DFT results

Formula; Space group; System; Functional; Theoretical smallest direct gap [eV]
Na3SbSeS3; R3m; (0001)-plane biaxial strain: -2.25%; DFT (LDA); 1.550
CdInAlO4; R3m; +0.75% biaxial strain in the (0001) plane; DFT (LDA); 1.140
Al2TaNbO8; Cm; -; HSE06@PBE; 5.018
Ca2HfO4; Pbam; -; BLYP; 3.928